Calculated properties

At the DD-RSH-CAM level, Ta on Mg's site in MgZnSe2 (space group P-4m2) (an ordered alloy) shows a d_min(Ta–Se), q = +3 of 2.40 Å, a displacement of Ta from the lattice site in charge state +3 of 0.01 Å, a d_min(Ta–Se), q = +1 of 2.54 Å, a displacement of Ta from the lattice site in charge state +1 of 0.01 Å, a d_min(Ta–Se), q = 0 of 2.58 Å and a displacement of Ta from the lattice site in charge state 0 of 0.07 Å.